With DD-RSH-CAM, we obtain for B(Se) in magnesium zinc selenide (MgZn3Se4) [P-43m, No. 215] (alloy with an ordered atomic arrangement) (remark: this charge state isn't settled) a d_NN(B–Se) at q = +2 of 2.05 Å, an off-center distance of the B dopant, charge state +2 of 2.07 Å, a d_NN(B–Zn) at q = 0 of 2.28 Å, an off-center distance of the B dopant, charge state 0 of 0.06 Å, a d_NN(B–Zn) at q = -1 of 2.07 Å and an off-center distance of the B dopant, charge state -1 of 0.12 Å.